DFT results

formula, symmetry, system, functional, PBEsol decomposition energy ΔE_decomp (compound minus competing-phase mixture) [meV/atom]
Mo2 N3 Nb1, #31, compare: mixture, PBEsol against the same mixture relaxed again, 21